First-principles data

When triclinic copper(II) metavanadate (space group P-1, #2) is calculated with a learned potential, on slabs that it relaxed and DFT didn't, the area-weighted surface energy of the Wulff shape (MLIP-relaxed slabs, no DFT relaxation) is 0.74 J m-2, the relative area of the predominant {hkl} family on the equilibrium crystal shape (ECS), from MLIP-optimized slabs without DFT reoptimization is 24 %, the flatness of the equilibrium crystal shape from slabs relaxed with a machine-learning potential rather than DFT is 1.31, the elongation of the Wulff polyhedron based on surface slabs relaxed by a machine-learned force field instead of DFT is 1.1 and the sphericity of the equilibrium crystal shape from slabs relaxed with a machine-learning potential rather than DFT is 0.90.
We ran a learned potential, on slabs that it relaxed and DFT didn't on rhombohedral Nb3O6Ti (space group R-3, #148) and found that its area-weighted surface energy of the Wulff shape (MLIP-relaxed slabs, no DFT relaxation) is 1.13 J m-2, its relative area of the predominant {hkl} family on the equilibrium crystal shape (ECS), from MLIP-optimized slabs without DFT reoptimization is 95 %, its flatness of the equilibrium crystal shape from slabs relaxed with a machine-learning potential rather than DFT is 1, its elongation of the Wulff polyhedron based on surface slabs relaxed by a machine-learned force field instead of DFT is 1.46 and its sphericity of the equilibrium crystal shape from slabs relaxed with a machine-learning potential rather than DFT is 0.805.
We ran a learned potential, on slabs that it relaxed and DFT didn't on stannite copper cadmium tin sulphide (space group I-42m, #121) (face: (1 0 1)) and found that its area-weighted surface energy of the Wulff shape (MLIP-relaxed slabs, no DFT relaxation) is 0.61 J m-2, its relative area of the predominant {hkl} family on the equilibrium crystal shape (ECS), from MLIP-optimized slabs without DFT reoptimization is 37 %, its flatness of the equilibrium crystal shape from slabs relaxed with a machine-learning potential rather than DFT is 1.657, its elongation of the Wulff polyhedron based on surface slabs relaxed by a machine-learned force field instead of DFT is 1, its sphericity of the equilibrium crystal shape from slabs relaxed with a machine-learning potential rather than DFT is 0.90 and its A({101})/A_total in the Wulff construction (slabs relaxed by MLIP only, not DFT) is 10 %.
We ran a learned potential, on slabs that it relaxed and DFT didn't on orthorhombic InSbSe (space group Pnma, #62) and found that its area-weighted surface energy of the Wulff shape (MLIP-relaxed slabs, no DFT relaxation) is 0.62 J m-2, its relative area of the predominant {hkl} family on the equilibrium crystal shape (ECS), from MLIP-optimized slabs without DFT reoptimization is 23 %, its flatness of the equilibrium crystal shape from slabs relaxed with a machine-learning potential rather than DFT is 1.42, its elongation of the Wulff polyhedron based on surface slabs relaxed by a machine-learned force field instead of DFT is 1.04 and its sphericity of the equilibrium crystal shape from slabs relaxed with a machine-learning potential rather than DFT is 0.927.
When MoO(PO4) (space group Cc) is calculated with a learned potential, on slabs that it relaxed and DFT didn't, the area-weighted surface energy of the Wulff shape (MLIP-relaxed slabs, no DFT relaxation) is 1.23 J m-2, the relative area of the predominant {hkl} family on the equilibrium crystal shape (ECS), from MLIP-optimized slabs without DFT reoptimization is 31 %, the flatness of the equilibrium crystal shape from slabs relaxed with a machine-learning potential rather than DFT is 1.04, the elongation of the Wulff polyhedron based on surface slabs relaxed by a machine-learned force field instead of DFT is 1.3 and the sphericity of the equilibrium crystal shape from slabs relaxed with a machine-learning potential rather than DFT is 0.94.
We ran a learned potential, on slabs that it relaxed and DFT didn't on ScHf3Si4 (space group Pmm2) and found that its area-weighted surface energy of the Wulff shape (MLIP-relaxed slabs, no DFT relaxation) is 1.88 J m-2, its relative area of the predominant {hkl} family on the equilibrium crystal shape (ECS), from MLIP-optimized slabs without DFT reoptimization is 56.1 %, its flatness of the equilibrium crystal shape from slabs relaxed with a machine-learning potential rather than DFT is 1.08, its elongation of the Wulff polyhedron based on surface slabs relaxed by a machine-learned force field instead of DFT is 1.09 and its sphericity of the equilibrium crystal shape from slabs relaxed with a machine-learning potential rather than DFT is 0.91.
We ran a learned potential, on slabs that it relaxed and DFT didn't on orthorhombic In4NiSr (space group Cmcm, #63) and found that its area-weighted surface energy of the Wulff shape (MLIP-relaxed slabs, no DFT relaxation) is 0.97 J m-2, its relative area of the predominant {hkl} family on the equilibrium crystal shape (ECS), from MLIP-optimized slabs without DFT reoptimization is 30 %, its flatness of the equilibrium crystal shape from slabs relaxed with a machine-learning potential rather than DFT is 1.01, its elongation of the Wulff polyhedron based on surface slabs relaxed by a machine-learned force field instead of DFT is 1.01 and its sphericity of the equilibrium crystal shape from slabs relaxed with a machine-learning potential rather than DFT is 0.97.
We ran a learned potential, on slabs that it relaxed and DFT didn't on orthorhombic rubidium triborate (space group P212121, #19) and found that its area-weighted surface energy of the Wulff shape (MLIP-relaxed slabs, no DFT relaxation) is 0.56 J m-2, its relative area of the predominant {hkl} family on the equilibrium crystal shape (ECS), from MLIP-optimized slabs without DFT reoptimization is 30 %, its flatness of the equilibrium crystal shape from slabs relaxed with a machine-learning potential rather than DFT is 2.28, its elongation of the Wulff polyhedron based on surface slabs relaxed by a machine-learned force field instead of DFT is 1.23 and its sphericity of the equilibrium crystal shape from slabs relaxed with a machine-learning potential rather than DFT is 0.79.
We ran a learned potential, on slabs that it relaxed and DFT didn't on tetragonal RhZr2 (space group I4/mcm, #140) and found that its area-weighted surface energy of the Wulff shape (MLIP-relaxed slabs, no DFT relaxation) is 2.07 J m-2, its relative area of the predominant {hkl} family on the equilibrium crystal shape (ECS), from MLIP-optimized slabs without DFT reoptimization is 50.9 %, its flatness of the equilibrium crystal shape from slabs relaxed with a machine-learning potential rather than DFT is 1, its elongation of the Wulff polyhedron based on surface slabs relaxed by a machine-learned force field instead of DFT is 1.06 and its sphericity of the equilibrium crystal shape from slabs relaxed with a machine-learning potential rather than DFT is 0.98.
When tetragonal In4SbTe3 (space group I4/mmm, #139) (face: (0 0 1)) is calculated with a learned potential, on slabs that it relaxed and DFT didn't, the area-weighted surface energy of the Wulff shape (MLIP-relaxed slabs, no DFT relaxation) is 0.43 J m-2, the relative area of the predominant {hkl} family on the equilibrium crystal shape (ECS), from MLIP-optimized slabs without DFT reoptimization is 47 %, the flatness of the equilibrium crystal shape from slabs relaxed with a machine-learning potential rather than DFT is 1, the elongation of the Wulff polyhedron based on surface slabs relaxed by a machine-learned force field instead of DFT is 1.05, the sphericity of the equilibrium crystal shape from slabs relaxed with a machine-learning potential rather than DFT is 0.89 and the A({001})/A_total in the Wulff construction (slabs relaxed by MLIP only, not DFT) is 23.3 %.
We ran a learned potential, on slabs that it relaxed and DFT didn't on monoclinic Cu2O7Sr4 (space group P21/c, #14) and found that its area-weighted surface energy of the Wulff shape (MLIP-relaxed slabs, no DFT relaxation) is 0.99 J m-2, its relative area of the predominant {hkl} family on the equilibrium crystal shape (ECS), from MLIP-optimized slabs without DFT reoptimization is 34 %, its flatness of the equilibrium crystal shape from slabs relaxed with a machine-learning potential rather than DFT is 1.28, its elongation of the Wulff polyhedron based on surface slabs relaxed by a machine-learned force field instead of DFT is 1.16 and its sphericity of the equilibrium crystal shape from slabs relaxed with a machine-learning potential rather than DFT is 0.88.
We ran a learned potential, on slabs that it relaxed and DFT didn't on orthorhombic BMoNb (space group Cmcm, #63) (face: (0 1 0)) and found that its area-weighted surface energy of the Wulff shape (MLIP-relaxed slabs, no DFT relaxation) is 3.68 J m-2, its relative area of the predominant {hkl} family on the equilibrium crystal shape (ECS), from MLIP-optimized slabs without DFT reoptimization is 26 %, its flatness of the equilibrium crystal shape from slabs relaxed with a machine-learning potential rather than DFT is 1.01, its elongation of the Wulff polyhedron based on surface slabs relaxed by a machine-learned force field instead of DFT is 1.01, its sphericity of the equilibrium crystal shape from slabs relaxed with a machine-learning potential rather than DFT is 0.97 and its A({010})/A_total in the Wulff construction (slabs relaxed by MLIP only, not DFT) is 3 %.
We ran a learned potential, on slabs that it relaxed and DFT didn't on HfZr3N2 (space group R-3m) and found that its area-weighted surface energy of the Wulff shape (MLIP-relaxed slabs, no DFT relaxation) is 2.04 J m-2, its relative area of the predominant {hkl} family on the equilibrium crystal shape (ECS), from MLIP-optimized slabs without DFT reoptimization is 71.6 %, its flatness of the equilibrium crystal shape from slabs relaxed with a machine-learning potential rather than DFT is 1, its elongation of the Wulff polyhedron based on surface slabs relaxed by a machine-learned force field instead of DFT is 1.01 and its sphericity of the equilibrium crystal shape from slabs relaxed with a machine-learning potential rather than DFT is 0.89.
When LiNbO3-type zinc tin trioxide (face: (0 1 2)) is calculated with a learned potential, on slabs that it relaxed and DFT didn't, the area-weighted surface energy of the Wulff shape (MLIP-relaxed slabs, no DFT relaxation) is 1.80 J m-2, the relative area of the predominant {hkl} family on the equilibrium crystal shape (ECS), from MLIP-optimized slabs without DFT reoptimization is 41 %, the flatness of the equilibrium crystal shape from slabs relaxed with a machine-learning potential rather than DFT is 1, the elongation of the Wulff polyhedron based on surface slabs relaxed by a machine-learned force field instead of DFT is 1, the sphericity of the equilibrium crystal shape from slabs relaxed with a machine-learning potential rather than DFT is 0.96 and the A({012})/A_total in the Wulff construction (slabs relaxed by MLIP only, not DFT) is 0.00 %.
When tetragonal Cu4Se3Tl (space group P4/mmm, #123) is calculated with a learned potential, on slabs that it relaxed and DFT didn't, the area-weighted surface energy of the Wulff shape (MLIP-relaxed slabs, no DFT relaxation) is 0.43 J m-2, the relative area of the predominant {hkl} family on the equilibrium crystal shape (ECS), from MLIP-optimized slabs without DFT reoptimization is 70 %, the flatness of the equilibrium crystal shape from slabs relaxed with a machine-learning potential rather than DFT is 1.457, the elongation of the Wulff polyhedron based on surface slabs relaxed by a machine-learned force field instead of DFT is 1 and the sphericity of the equilibrium crystal shape from slabs relaxed with a machine-learning potential rather than DFT is 0.89.
We ran a learned potential, on slabs that it relaxed and DFT didn't on tetragonal Ba2IrO4 (space group I4/mmm, #139) (face: (0 0 1)) and found that its area-weighted surface energy of the Wulff shape (MLIP-relaxed slabs, no DFT relaxation) is 0.87 J m-2, its relative area of the predominant {hkl} family on the equilibrium crystal shape (ECS), from MLIP-optimized slabs without DFT reoptimization is 45 %, its flatness of the equilibrium crystal shape from slabs relaxed with a machine-learning potential rather than DFT is 1.54, its elongation of the Wulff polyhedron based on surface slabs relaxed by a machine-learned force field instead of DFT is 1, its sphericity of the equilibrium crystal shape from slabs relaxed with a machine-learning potential rather than DFT is 0.84 and its A({001})/A_total in the Wulff construction (slabs relaxed by MLIP only, not DFT) is 45.4 %.